Computed values

[PBEsol+DMFT] NbPtAl [F-43m]: long-time d-shell moment in the paramagnet (maximum over sites) = 0.084 μ_B, instantaneous d-shell moment (maximum over sites) = 1.738 μ_B
[PBEsol+DMFT] VGeSb [I4mm]: long-time d-shell moment in the paramagnet (maximum over sites) = 0.339 μ_B, instantaneous d-shell moment (maximum over sites) = 1.955 μ_B, mass enhancement factor = 1.337
[PBEsol+DMFT] CoPt3 [C2/m]: long-time d-shell moment in the paramagnet (maximum over sites) = 1.682 μ_B, instantaneous d-shell moment (maximum over sites) = 1.939 μ_B, mass enhancement factor = 3.017
[PBEsol+DMFT] Sc3CoAl3Ge2 [P-62m], +0.5% biaxial strain in the (10-10) plane: long-time d-shell moment in the paramagnet (maximum over sites) = 0.080 μ_B, instantaneous d-shell moment (maximum over sites) = 1.375 μ_B, mass enhancement factor = 1.069
[PBEsol+DMFT] MgNi3S4 [P-43m], +1.5% shear, axes [001] and [110]: long-time d-shell moment in the paramagnet (maximum over sites) = 0.210 μ_B, instantaneous d-shell moment (maximum over sites) = 1.109 μ_B, mass enhancement factor = 1.506
[PBEsol+DMFT] MgMnPt2 [Pmmm], uniaxial [110] strain of +2.25%, laterally clamped: long-time d-shell moment in the paramagnet (maximum over sites) = 3.989 μ_B, instantaneous d-shell moment (maximum over sites) = 4.077 μ_B
[PBEsol+DMFT] ZrTi3Te8 [R-3m]: long-time d-shell moment in the paramagnet (maximum over sites) = 0.085 μ_B, instantaneous d-shell moment (maximum over sites) = 1.533 μ_B, mass enhancement factor = 1.135
[PBEsol+DMFT] LaRuBN [P4/nmm]: long-time d-shell moment in the paramagnet (maximum over sites) = 0.143 μ_B, instantaneous d-shell moment (maximum over sites) = 1.530 μ_B, mass enhancement factor = 1.151
[PBEsol+DMFT] TiAsTe [C2/m]: long-time d-shell moment in the paramagnet (maximum over sites) = 0.000 μ_B, instantaneous d-shell moment (maximum over sites) = 1.612 μ_B, mass enhancement factor = 1.095
[PBEsol+DMFT] Ti3Si [Pm-3n]: long-time d-shell moment in the paramagnet (maximum over sites) = 0.244 μ_B, instantaneous d-shell moment (maximum over sites) = 1.663 μ_B, mass enhancement factor = 1.235
[PBEsol+DMFT] TiVC [P4/nmm]: long-time d-shell moment in the paramagnet (maximum over sites) = 0.415 μ_B, instantaneous d-shell moment (maximum over sites) = 1.907 μ_B, mass enhancement factor = 1.425
[PBEsol+DMFT] ZrNbC [P-62m]: long-time d-shell moment in the paramagnet (maximum over sites) = 0.144 μ_B, instantaneous d-shell moment (maximum over sites) = 1.712 μ_B, mass enhancement factor = 1.093
[PBEsol+DMFT] epsilon-Fe3N: long-time d-shell moment in the paramagnet (maximum over sites) = 1.235 μ_B, instantaneous d-shell moment (maximum over sites) = 2.143 μ_B, mass enhancement factor = 2.843
[PBEsol+DMFT] kagome FeGe: long-time d-shell moment in the paramagnet (maximum over sites) = 1.208 μ_B, instantaneous d-shell moment (maximum over sites) = 2.022 μ_B, mass enhancement factor = 2.946
[PBEsol+DMFT] Ni4InGe3 [Im-3m]: long-time d-shell moment in the paramagnet (maximum over sites) = 0.049 μ_B, instantaneous d-shell moment (maximum over sites) = 0.951 μ_B, mass enhancement factor = 1.194
[PBEsol+DMFT] Cr2MoFe [Fm-3m] (remark: not the ground state): long-time d-shell moment in the paramagnet (maximum over sites) = 1.575 μ_B, instantaneous d-shell moment (maximum over sites) = 2.267 μ_B